Crystal	Case	Functional	Remark	Result
stack of pseudomorphic Ge on Si0.25Ge0.75(001)	at interface 1	HISS	the same calculation in HSE06 missed its lab check	valence band offset (VBM of Ge less that of Si0.25Ge0.75) 0.24 eV
Al₀.₂₅Ga₀.₇₅As coherently strained to GaAs(001)	at interface 1	HISS	the alloy is an ordered stand-in; the same calculation in HSE06 missed its lab check	valence band offset (VBM of GaAs less that of Al0.25Ga0.75As) 0.15 eV
stack of SiO2 on Si(001) under 1.5% biaxial tension	at interface 2	HISS	one small model of the interface; the same calculation in HSE06 missed its lab check	valence band offset (VBM of Si less that of amorphous SiO2) 4.78 eV; conduction band offset (CBM of amorphous SiO2 less that of Si) 2.62 eV
AlAs coherently strained to GaAs(001)	at interface 1	DFT-HSE06	this method missed its lab check	valence band offset (VBM of GaAs less that of AlAs) 0.51 eV